At the r2SCAN level, the (211) surface of Mg3P2 (Ia-3) (ending in half a plane of Mg2P2 over MgP, from the bulk band edges) shows a VBM depth below vacuum of 5.62 eV.

According to r2SCAN, neutral Vac_Co in tetragonal Al2GaCo3 (P4/mmm, No. 123) (2g position, fractional coordinates 0, 0, 0.33, Co-rich chemical potential) has a formation energy E_f of 0.76 eV.

According to r2SCAN, the cubic VTi3N4 (110) surface (Pm-3m, No. 221) (Ti2N2 termination above TiVN2) has an electron work function of 3.22 eV.

According to r2SCAN, Br_i diffusion in zinc-blende ZnSe (1- charge state) (remark: this method missed its lab check) has a three-dimensional diffusion barrier of 0.32 eV.

According to HSE06, Vac_Mg in tetragonal MgAs2 (I4122, No. 98) (remark: further charges may be stable) has a charge-state transition level (+2/0) referenced to the VBM of 0.19 eV, a charge-state transition level (+2/0) under the CBM of 1.29 eV, a charge-state transition level (0/−2) referenced to the VBM of 0.75 eV and a charge-state transition level (0/−2) under the CBM of 0.74 eV.

According to r²SCAN+rVV10 with HSE06 band edges, Sb_Se in monoclinic ScSbSe3 (P21/m, No. 11) (Wyckoff site 2e at 0.4, 0.25, 0.16, growth conditions giving the lowest defect formation energy) has a defect formation energy of the 0 charge state for E_F at the valence band edge of 1.23 eV and a defect formation energy of the -1 charge state for E_F at the valence band edge of 1.26 eV.

At the r2SCAN level, a random alloy of Fe0.492Pt0.508 (Fm-3m, No. 225) shows an average volume per atom of 14.0 A^3/atom.

According to r²SCAN+rVV10 with HSE06 band edges, Ni on Sn's site in K3Na2SnP3 (Cmce) has a charge-state transition level (+2/+1) referenced to the VBM of 0.36 eV, a charge-state transition level (+2/+1) under the CBM of 1.46 eV, a charge-state transition level (+1/0) referenced to the VBM of 0.64 eV, a charge-state transition level (+1/0) under the CBM of 1.18 eV, a charge-state transition level (0/−1) referenced to the VBM of 0.95 eV and a charge-state transition level (0/−1) under the CBM of 0.88 eV.

According to r²SCAN+rVV10 with HSE06 band edges, Ho at the Ag position in chalcopyrite silver indium telluride (remark: further charges may be stable; 4f levels left out) has a charge-state transition level (+2/+1) referenced to the VBM of 0.96 eV, a charge-state transition level (+2/+1) under the CBM of 0.03 eV, a charge-state transition level (+1/0) referenced to the VBM of 0.98 eV and a charge-state transition level (+1/0) under the CBM of 0.01 eV.

According to r²SCAN with HSE06 band edges, Se_Zn in cubic ordered ZnSe0.25S0.75 (P-43m, No. 215) has a number of singly occupied orbitals in the +2 charge state of 0.00, a number of singly occupied orbitals in the +1 charge state of 1, a number of singly occupied orbitals in the 0 charge state of 0.00, a number of singly occupied orbitals in the -1 charge state of 1 and a number of singly occupied orbitals in the -2 charge state of 0.00.

According to HSE06, a random alloy of CaSrO (24.6% Ca) (Fm-3m, No. 225) has a computed electronic band gap E_g with SOC included of 4.86 eV, a computed min. direct gap of 5.03 eV and a computed band-gap bowing of 0.22 eV.

At the r2SCAN level, a random alloy of Sc3.875As0.125C3 (I-43d) shows a formation energy per atom of -0.59 eV/atom.

According to r2SCAN, the tetragonal Ga10NiLa2 (101) surface (I4/mmm, No. 139) (La termination above Ga) has an electron work function of 3.07 eV.

According to r2SCAN, the (011) surface of Ca2RhCuGa (Imm2) (ending in Ga over Rh and, on the other side, ending in Cu over Ca) has a mean surface excess energy per unit area of 0.96 J/m^2 and an average of the principal surface stresses (mean of both faces, tension positive) of 0.5 N/m.

At the r²SCAN+rVV10 with HSE06 band edges level, K_Ba in triclinic AlYBa2Se5 (P-1, No. 2) (most favourable growth environment for this defect, position 2i, (x, y, z) = (0.13, 0.48, 0.29)) (remark: further charges may be stable) shows a formation energy with the Fermi level at midgap of 0.11 eV.

According to r²SCAN with HSE06 band edges, Cs_i in triclinic Ti7LiCs3O16 (P1, No. 1) (remark: further charges may be stable) has a charge-state transition level (+1/0) referenced to the VBM of 3.82 eV and a charge-state transition level (+1/0) under the CBM of 0.74 eV.